DFT results

| formula | space group | system | method | remark | result |
|---|---|---|---|---|---|
| CaMgZn2Al | #119 | (100) surface plane, 12.6 Å film | LDA | - | density of states within about 0.2 eV of the Fermi level 0.601 states/eV per atom |
| MoMn2Al | #225 | (110) surface plane, 4.1 Å film | r2SCAN | doubtful | density of states within about 0.2 eV of the Fermi level 0.862 states/eV per atom; spin polarisation near the Fermi level -6.68 %; largest spin moment on one atom 3.705 μB |
| BaIrNiCu | #160 | (11-20) surface plane, 8.4 Å film | LDA | - | density of states within about 0.2 eV of the Fermi level 1.104 states/eV per atom |
| MnNi3Zn2 | #164 | (10-10) surface plane, 10.4 Å film | PBEsol | - | density of states within about 0.2 eV of the Fermi level 0.526 states/eV per atom; spin polarisation near the Fermi level -6.14 %; largest spin moment on one atom 3.767 μB |
| NbV2Ga2 | #12 | (001) surface plane, 14.5 Å film | HSE03 | doubtful: the cells may be in different spin or electronic states, so their differences needn't come from the stated change | density of states within about 0.2 eV of the Fermi level 0.564 states/eV per atom |
| TiTaMo4 | #65 | (100) surface plane, 4.4 Å film | r2SCAN+SOC | - | density of states within about 0.2 eV of the Fermi level 1.474 states/eV per atom |
| Y3C | #71 | (010) surface plane, 7.4 Å film | HSE06 | - | density of states within about 0.2 eV of the Fermi level 0.561 states/eV per atom |
| MgIn2As2 | - | (10-10)-oriented slab, about 10 Å thick (on the ordered crystal's own axes) | HSE03 | doubtful | density of states within about 0.2 eV of the Fermi level 0.530 states/eV per atom |
| Nb3Ge2 | #127 | (100) surface plane, 6.8 Å film | HSE03 | - | density of states within about 0.2 eV of the Fermi level 0.828 states/eV per atom |
| NiBi4 | #125 | - | HSE06 | - | density of states within about 0.2 eV of the Fermi level 0.376 states/eV per atom |
| Ba2Pt2Al | R-3m | - | r2SCAN+SOC | - | density of states within about 0.2 eV of the Fermi level 0.679 states/eV per atom |
| Zr2Pd3NiAl2 | #156 | - | r2SCAN | - | density of states within about 0.2 eV of the Fermi level 0.600 states/eV per atom |
| orthorhombic PtSi | - | (110) surface plane, 4.5 Å film | GAM | doubtful | density of states within about 0.2 eV of the Fermi level 0.450 states/eV per atom |
| Cr8Ru | I4/mmm | - | r2SCAN | - | density of states within about 0.2 eV of the Fermi level 0.872 states/eV per atom; shear modulus (Hill average) 134.8 GPa; Young's modulus (Hill average) 349.1 GPa; elastic constant C11 506.8 GPa; elastic constant C12 177.9 GPa; elastic constant C13 164.5 GPa |
| MnCoTe2 | P-4m2 | sheet, 2 layers | HSE06 | - | density of states within about 0.2 eV of the Fermi level 0.243 states/eV per atom; spin polarisation near the Fermi level 27.92 %; largest spin moment on one atom 4.224 μB |
| LaIr2Al2 | - | (100) film, about 8 Å thick (on the ordered crystal's own axes), with Cd for the outermost Al | r2SCAN | - | density of states within about 0.2 eV of the Fermi level 0.455 states/eV per atom |